First-principles data

formula	case	functional	remark	mean energy of the lowest minority-spin W d level in the conduction band (above the valence band edge) [eV]	bottom of the lowest minority-spin W d level in the conduction band (above the valence band edge) [eV]	top of the lowest minority-spin W d level in the conduction band (above the valence band edge) [eV]	filling of the lowest minority-spin W d level in the conduction band [%]	share on W of the lowest minority-spin W d level in the conduction band [%]
R3m InGaZnO4 with 11.1% of the Ga atoms replaced by W (1.4×10²¹ cm⁻³)	crystal with separate Ga and Zn layers, neutral dopants in a periodic supercell, undoped r2SCAN lattice parameters, C_s site symmetry, without SOC	LAK on r2SCAN geometries	not checked against measurements; another form is close in energy, and other methods may prefer it	4.56	4.43	4.64	0.0	60